crystal	symmetry	measured	method	formation energy per atom [eV/atom]
Sb₂SeBr	R3̄m, No. 166	-	r²SCAN+rVV10	-0.32
BC₃	R3̄m, No. 166	-	r²SCAN+rVV10	0.20
lithium germanide Li₃Ge	P6₃/mmc, No. 194	-	DFT (PBE)	-0.27
ZrI2Cl	Pmmn	-	r²SCAN+rVV10	-1.44
scandium magnesium germanide Sc₂MgGe₂	P4/mbm, No. 127	-	DFT (r2SCAN)	-0.77
Pb₂O₃ (dilead trioxide)	P2₁/c, No. 14	formation enthalpy = -491.7 kJ/mol, or -1.019 eV/atom (298 K)	DFT (r2SCAN)	-1.10
Li-Hg compound Li₃Hg	Pnma, No. 62	-	DFT (r2SCAN)	-0.22
yttrium nickel aluminum germanide Y₂NiAl₄Ge₂	I4/mmm, No. 139	-	DFT (r2SCAN)	-0.69
Be₂NF	Pmmn, No. 59	-	r²SCAN+rVV10	-1.99
BaZrS₃ (barium zirconium trisulfide)	Cmc2₁, No. 36	-	r²SCAN+rVV10	-2.08
Eu-In compound EuIn₂	Imma, No. 74	-	DFT (PBE)	-0.47
cesium thallium bromide CsTl₄Br₅	C2/m, No. 12	-	r²SCAN+rVV10	-1.17
iron boride Fe₅B	Cmcm, No. 63	-	DFT (r2SCAN)	-0.10
lutetium cobalt rhodium oxide Lu₂CoRhO₆	P2₁/c, No. 14	-	hybrid DFT (HSE06)	-2.40
SrFeO₄ (strontium ferrate(VI))	I4₁/amd, No. 141	-	DFT (PBE)	-1.75
lithium gadolinium tungsten boride LiGdW₂B₆	Pm, No. 6	-	DFT (r2SCAN)	-0.41